First-principles data

| Formula | Space group | System | Method | Remark | Fermi contact term for ⁶⁹Ga [MHz] | ⁶⁹Ga anisotropic hyperfine parameter b (A∥ = a + 2b) [MHz] |
|---|---|---|---|---|---|---|
| InGaZnO₄ | #10 | S incorporated on the O sublattice, Ga and Zn ordered in rows, charge +1, spin 1/2, on the O site with 2 Ga and 2 Zn at a mean 2.03 Å, about Cs symmetry, nucleus: Ga with 3 O at 1.82 to 1.89 Å and 1 S at 2.25 Å, 2.25 Å from the atom with the most spin, mean of 2 alike | r2SCAN on HSE06 geometries | this charge is never the stable one; the isotropic part lacks core polarization; in a test radical the isotropic part was over 25% off the all-electron value | -36.1 | -1.48 |
| GaN | - | Na incorporated on the Ga sublattice, charge +1, spin 3/2, about C3v symmetry, nucleus: Ga with 4 N at 1.94 to 1.95 Å, 3.45 Å from the atom with the most spin, mean of 3 alike | HSE | the isotropic part lacks core polarization | -3.51 | 0.21 |
| rutile SnO2 | P42/mnm | Ga on Sn's site, charge 0, spin 1/2, about C2v symmetry, nucleus: Ga with 6 O at 1.90 to 2.20 Å, part of the defect, 2.2 Å from the atom with the most spin | HSE | the isotropic part lacks core polarization | -26.3 | 0.15 |
| GaAs | - | O incorporated on the As sublattice, charge 0, spin 1/2, about C3v symmetry, nucleus: Ga with 4 As at 2.45 to 2.46 Å, 4.05 Å from the atom with the most spin, mean of 3 alike | DD-PBE0 on HSE06 geometries | this charge is never the stable one; the isotropic part lacks core polarization | 120 | 5.15 |
| monoclinic Ga₂O₃ | - | Cu incorporated on the Ga sublattice, charge 0, spin 1, on the Ga site with 6 O at a mean 2.00 Å, about Cs symmetry, nucleus: Ga with 4 O at 1.83 to 1.87 Å, 3.28 Å from the atom with the most spin | PBEsol on HSE06 geometries | the isotropic part lacks core polarization | -5.40 | 0.65 |
| GaP | - | H interstitial, charge 0, spin 1/2, about C3v symmetry, nucleus: Ga with 4 P at 2.37 to 2.63 Å, with the most spin | PBEsol on HSE06 geometries | this charge is never the stable one; the isotropic part lacks core polarization | 1244 | 54.9 |
| low quartz (SiO₂) | - | Ga–N defect pair (Ga_Si–N_O), charge -1, spin 1/2, about C1 symmetry, nucleus: Ga with 3 O at 1.81 Å and 1 N at 1.87 Å, part of the defect, 1.87 Å from the atom with the most spin | DD-PBE0 on HSE06 geometries | the isotropic part lacks core polarization | -134 | 4.08 |